Computed values

r2SCAN+rVV10 predicts that HgC2NH2I2 (space group P-1, #2) has a stiffness coefficient c44 of 4.3 GPa, a stiffness coefficient c55 of 7.1 GPa, a stiffness coefficient c66 of 6.0 GPa, a stiffness coefficient c14 of 2.1 GPa, a stiffness coefficient c15 of 0.2 GPa and a stiffness coefficient c16 of -0.8 GPa.